[DD-RSH-CAM + a hydrogenic model with r2SCAN's band mass] zincblende GeSi (space group F4̄3m), Cu replacing Ge (remark: less sure for a partly filled d or f shell; this method missed its lab check): trap level Et − Ev (−1/0) = 0.03 eV, trap depth Ec − Et (−1/0) = 0.98 eV
[HSE06-D3(BJ)//r2SCAN+rVV10] β-Si₃N₄(0001) surface with 6.0 NH₂ groups and 6.0 NH groups per nm², etch step (*N)2(*NH)Si(OCH3) + HF(g) → (*N)2SiF(OCH3)···*NH2 (HF adding across the Si-N back bond (to *NH)), cell area 1.50 nm²: calculated pre-reaction bandgap of the thin slab with surface states = 4.23 eV, position of the slab's highest filled level prior to reaction, with the vacuum level set to zero = -4.88 eV, energy of the lowest unoccupied state of the initial slab, referenced to vacuum = -0.65 eV, calculated band gap of the thin slab at the transition state, including surface states = 4.39 eV, calculated bandgap of the thin slab with surface states in the adsorbed-product configuration = 4.23 eV
[transition-state theory on rev-vdW-DF2//r2SCAN+rVV10] amorphous HfO2 with 6.7 OH per nm², reaction HfCl4 → HfCl3* + Cl* at a full inhibitor layer of (dimethylamino)trimethylsilane (bound by SiMe3(NMe2) + H* → SiC3H9* + C2H7N; 2.5 per nm²), less one molecule per cell,, 1.19 nm² cell, gas at 10 Pa (remark: not checked against measurements; an unconfirmed saddle; one patch of a glass that a learned potential made; with estimated vibrations): kB T² d ln k/dT for the reaction from the adsorbed state at 250 °C = 1.00 eV, lg(k/s⁻¹) for the reaction starting from the adsorbed state, 250 °C = 3.1, log10 of the site-normalised forward rate (s⁻¹) at 250 °C, reverse step neglected = 3.1
[r2SCAN molecular dynamics] Si(100)-2×1 fully covered by H-Si-Si-H dimers, recoil ejection of H from the surface, outermost H coordinated to 1 Si of the surface, one run after a 3.724 eV kick straight out along the normal, lateral cell area 1.18 nm², 0 K: maximum restoring force F_max on H = 2.88 eV/Å, height gained by the hydrogen atom at the force maximum = 0.53 angstrom, polar angle of the outgoing velocity as the H comes free = 26 degrees, surface-parallel component of the H kinetic energy at escape = 0.05 eV, kinetic energy in the slab upon escape of the hydrogen atom = 0.03 eV, Δr_max of the slab atoms as the ejected H comes clear = 0.07 angstrom
[r2SCAN ΔSCF on r2SCAN+rVV10 geometries] amorphous SiO₂ with 4.1 OH groups/nm², surface O atom (bonded to H and Si, and to Hf of the adsorbate; 0.4 Å below the adsorbate-free surface's top heavy atom) beside intact adsorbed HfF4, surface coverage 0.69 nm⁻² (remark: its lab check passed, but had no case like this; one small patch, and a learned potential made the glass; the surface is metastable, as it has a lower form): O 1s XPS peak position on a binding-energy scale zeroed at the adsorbate-free surface's vacuum level and calibrated with one measured line = 539.73 eV, O 1s relative binding energy (substrate line set to zero) = 1.52 eV, O 1s BE shift from the substrate line (initial-state part only) = 1.03 eV, O 1s XPS shift due to final-state effects, measured from the substrate's own peak = 0.49 eV
[r²SCAN] amorphous InGaZnO4 (cooled at 270 K/ps), Ga atom (bonded to 5 O; 2.28 Å from the defect) at interstitial H (charge -1; as a hydroxyl; nearest metals Ga at 2.3 Å, Ga at 2.3 Å, Zn at 2.4 Å, Zn at 2.5 Å and In at 3.2 Å) (remark: not checked against measurements; a learned potential made the glass; metals trap two of the electrons, and in HSE06 such forms are almost never as stable as charge +1; includes a lasting rearrangement of the glass; without the cell's charged background, about 0.2 eV higher per unit of positive charge; with the core hole its sign may differ): Ga 1s binding energy shift without final-state effects, relative to the Ga average in the defect-free film = 0.11 eV, initial-state contribution to the Ga 1s binding energy shift, referenced to the same atom with no defect present = 0.39 eV
[DD-PBE0 + transition-state theory with r2SCAN prefactors] amorphous Ga₂O₃ with an O vacancy, averaged across sites (remark: a learned potential made the glass; not checked against measurements): log10 of the vacancy hop rate (s⁻¹), lowest-barrier hop, charge state +2, 100 °C = 4.8, log10 of the vacancy hop rate (s⁻¹), lowest-barrier hop, charge state +2, 250 °C = 7.1, log10 of the vacancy hop rate (s⁻¹), lowest-barrier hop, charge state +2, 400 °C = 8.4
[optB88-vdW//rev-vdW-DF2] CCC on tetragonal WSi₂(112) with Si termination (remark: the same calculation in rev-vdW-DF2 missed its lab check; the surface itself rearranges): formation energy ΔEf with respect to gaseous CH₄ and H₂ = 5.19 eV
[TASK on r2SCAN geometries] InAs:Sn (F-43m, N_Sn = 5.6×10²⁰ cm⁻³, 3.12% of In sites), periodically repeated neutral impurity, at the pure host's r2SCAN+rVV10 lattice constants, SOC not included (remark: not checked against measurements; the sampled k-points may miss some valleys): EF − EC (undoped host with the same number of electrons in jellium) = 1.258 eV
[r2SCAN-D4//ωB97X-D3(BJ)] gaseous WF6(SMe2), name: (dimethyl sulfide)hexafluorotungsten (remark: not checked against measurements; lacks the spin-orbit correction): vertical electron detachment energy of the weakly bound anionic fragment complex = 3.16 eV
[B2GP-PLYP-D3(BJ)//ωB97X-D3(BJ)] the gas-phase dissociative electron attachment e⁻ + Rh(Me-amd)(CO) → Rh(Me-amd)⁻ + CO, Me-amd: N,N'-dimethylacetamidinato (remark: not checked against measurements; a ground state's spin is unsure): thermochemical reaction threshold ΔE(0 K) = 2.37 eV
[r2SCAN+rVV10] otherwise clean germanium (001)-(2×1) surface, reaction BH2* → BH* + H* (decomposition of an adsorbed fragment; the group's H moves to a surface Ge atom that is two bonds from its site, and its B atom bonds to a surface Sn atom that is bonded to its site) at the two atoms of one dimer (Ge-BH2 and Sn-H), 2.56 nm² supercell (remark: the surface rearranged as it relaxed): ZPE correction to Ea = -0.12 eV, zero-point vibrational contribution to the energy of reaction = -0.06 eV
[RPBE//r2SCAN+rVV10] Pt(111) with 0.9 F/nm² on the terrace, etch step *PtF + *F → PtF2(g) (the Pt is an adatom, and takes F from the terrace), 1.07 nm² supercell (remark: not checked against measurements; its electronic state is in doubt; the open-shell product is less sure; the product is barely a minimum): E_des of the gaseous product = 1.61 eV
[harmonic transition-state theory on r2SCAN+rVV10//rev-vdW-DF2] the reaction Ta(CO)3* → Ta(CO)2* + CO* on Si-terminated TaSi2(10-12) (remark: the same calculation in rev-vdW-DF2 missed its lab check on barriers): base-10 logarithm of the forward reaction rate constant in s⁻¹ at 200 °C = 8.1, base-10 logarithm of the forward reaction rate constant in s⁻¹ at 300 °C = 8.8, base-10 logarithm of the forward reaction rate constant in s⁻¹ at 400 °C = 9.4, log10 kb (s⁻¹ per site, unit coverages) at 300 °C = 8.6
[r²SCAN] polar Pca2₁ phase of Hf₀.₅Zr₀.₅O₂ with 3.12 cat.% Gd and F on 1.56% of anion sites, σ = 0, Zr₁₆Hf₁₅GdO₆₃F SQS (one configuration), homogeneous P reversal through P4_2/nmc (remark: the same calculation in r2SCAN+rVV10 missed its lab check; real films switch at far lower fields): intrinsic switching field from the maximum slope of the energy path, forward = 12.7 MV/cm, homogeneous-switching coercive field from the path's steepest slope, backward = 13.2 MV/cm
[ωB97M(2)//PBE0-D3(BJ)] gas-phase reaction AsBr → As + Br: bond strength as the dissociation enthalpy at T = 298 K = 251.4 kJ/mol
[rev-vdW-DF2//r2SCAN+rVV10] bare Cu(111) slab, inhibitor layer of pyrrole (bound by pyrrole → C4H4N* + ½ H2), surface cell area 1.48 nm² (remark: r2SCAN+rVV10 missed its lab check on layers' densities and losses; the full layer is unfavourable at 200 °C and 100 Pa): incremental reaction energy per molecule from 3.4 to 4 molecules per nm² = 0.07 eV, incremental reaction energy per molecule from 4 to 4.7 molecules per nm² = 0.55 eV
[r2SCAN-D4//ωB97X-D3(BJ)] gas-phase ligand exchange between BCl₃ and AlI₃ to form BCl₂I and AlClI₂ (remark: not checked against measurements): ΔHTS (298 K, singlet, step 1 of 2, vs. separated reactants) = -11.8 kJ/mol
[r²SCAN] interstitial H at the coincidence interface of B20 CoSi(001) with O-terminated α-quartz SiO2(0001), solute coverage 1 atom per 1.54 nm², 8:7 coincidence cell, 0° rotation, SiO₂ strained 2.9% and 1.8% (remark: not checked against measurements; an idealized interface, with no sites tried inside the SiO2; the partner has distorted; the host has moments that may be an artifact; the interface was relaxed in a higher electronic state): energy of the solute at its most stable segregation site minus that at an interstitial site in bulk CoSi = -1.26 eV
[ωB97X-D3(BJ)] gaseous Ti(NMe2)(OH)2⁻, singlet, anion of: (dimethylamido)dihydroxotitanium (remark: a ground state's spin is unsure): energy of zero-point vibrations = 2.843 eV
[r²SCAN] HfN (space group Fm3̄m), Pt diffusion by exchange with a vacancy, substitutional on the N site, paired with V_N: net atomic charge of Pt from Bader analysis, lowest-energy state = -1.93 e, Pt magnetic moment in the lowest-energy configuration = 0.0 μ_B, ground-state relaxation volume = 16.9 Å³, minimum Pt-Hf distance in the ground state = 2.47 angstrom
[HSE06 on r2SCAN geometries] amorphous In-Ga-Zn oxide (In:Ga:Zn = 10:1:1), In atom (bonded to 6 O at 2.13 to 2.22 Å), defect-free, quenched sample 3 (remark: such values missed their lab check, which had only other elements; a learned potential made the glass): ¹¹⁵In C_Q = 150 MHz
[DD-PBE0 on HSE06 geometries] C (space group Fd-3m), Mg on C's site, charge -1, spin 1/2, about C3v symmetry, nucleus: C with 4 C at 1.52 to 1.54 Å, 3.68 Å from the atom with the most spin, mean of 3 alike: isotropic ¹³C hyperfine coupling constant = 7.07 MHz, dipolar ¹³C hyperfine coupling constant T (A∥ = a_iso + 2T) = 1.54 MHz, integrated spin magnetization in the atom's Voronoi volume = 0.010 electrons
[r²SCAN] zincblende GaAs, Zn interstitial defect: QTAIM charge of the Zn atom with the defect in the +2 charge state = 0.68 e, QTAIM charge of the Zn atom with the defect in the +1 charge state = 0.45 e, QTAIM charge of the Zn atom with the defect in the 0 charge state = 0.10 e
[r2SCAN+rVV10] Pt(MeCp)Me3 adsorbed on W(110), with half a layer of O in threefold hollows (2×1), coverage 0.88 × 10¹⁴ cm⁻², molecular state: shortest nonbonded C···W distance between adsorbate C and surface W = 3.17 angstrom, largest Δr(Pt–C) upon adsorption = 0.029 angstrom, largest C-C bond length change, adsorbed minus free molecule = 0.015 angstrom
[HSE06 ΔSCF on r2SCAN geometries] amorphous In-Ga-Zn oxide (In:Ga:Zn = 2:1:2), O atom (of a hydroxyl; neighbours Ga at 1.90 Å (which has 4 O), Zn at 2.06 Å (4 O), Zn at 2.24 Å (5 O); H at 1.008 Å; 1.01 Å from the defect) at interstitial H (charge -1; as a hydroxyl; nearest metals Zn at 2.3 Å, Ga at 2.5 Å, Ga at 2.5 Å, Zn at 2.6 Å and Zn at 2.8 Å) (remark: a learned potential made the glass; metals trap two of the electrons, and in HSE06 such forms are almost never as stable as charge +1; without the cell's charged background, about 0.2 eV higher per unit of positive charge): XPS chemical shift ΔEb of the O 1s level relative to its mean in the defect-free film = 1.35 eV
[r2SCAN-D4//PBE0-D3(BJ)] gas-phase reaction PbBr → Pb + Br (remark: spin-orbit coupling is treated only roughly): bond strength as the dissociation enthalpy at T = 298 K = 271.2 kJ/mol
[HSE06 on r2SCAN+rVV10 geometries] non-polar orthorhombic (Pbcn) HfO2 with La on 6.25% of the cation sites and compensating vacancies on 1.56% of the O sites, with the dopants filling adjacent cation planes in turn, normal to the polar phase's c axis, stress-free, Hf30La2O63 cell (remark: not checked against measurements): energy referenced to the polar Pca21 structure = -0.1 meV per formula unit
[r2SCAN with HSE06 band edges] HfZrO₄ (space group Cmmm), Ta replacing Hf (remark: this method missed its lab check on levels): zero-phonon line for hole capture in charge state 0 = 4.44 eV, E_rel (h⁺ capture at q = 0) = 1.08 eV, avg. phonon energy (h⁺ capture at q = 0) = 80 meV, HR factor S, lower limit (h⁺ capture, charge state 0) = 13.5, classical barrier for nonradiative hole capture in charge state 0 = 2.62 eV, photoluminescence linewidth at 300 K for recombination of a valence-band hole with the defect in charge state 0 = 0.72 eV
[PBEsol] rutile TiO2 with 1 Hf for Ti in 8 formula units, (110) film clamped to the lattice of SnO2, space group P1, the ideal rutile cell's axes a ≤ b (remark: the same calculation in PBEsol on the r2SCAN+rVV10 structure missed its lab check; functionals give different space groups; for one orientation of the dopants): optical dielectric constant ε_opt (E ∥ a) = 6.29, ε∞ along b = 6.28, ε^∞_cc = 6.98
[r²SCAN] non-crystalline In–Ga–Zn oxide with [In]:[Ga]:[Zn] = 4:2:3, In atom (bonded to 5 O; 3.83 Å from the defect) at interstitial H (charge +1; as a hydroxyl; nearest metals Zn at 2.5 Å, In at 2.6 Å, In at 2.9 Å, In at 3.1 Å and Ga at 3.2 Å) (remark: such values missed their lab check, which had only other elements; a learned potential made the glass): ¹¹⁵In C_Q = 252 MHz, EFG tensor asymmetry = 0.38
[transition-state theory on r2SCAN+rVV10] bare Ru(0001) slab, reaction PhPO3H2 → C6H6O3P* + H* (by O-H scission; PhPO3H2 = phenylphosphonic acid), lateral cell area 1.01 nm², under 10 Pa of gas (remark: this method missed its lab check on sticking probabilities): log10 of net reaction events per site per second at 150 °C, disregarding competing reactions = 4.3, log10 of net reaction events per site per second at 250 °C, disregarding competing reactions = 4.3, log10 of net reaction events per site per second at 350 °C, disregarding competing reactions = 4.2, log10 of net reaction events per site per second at 450 °C, disregarding competing reactions = 4.2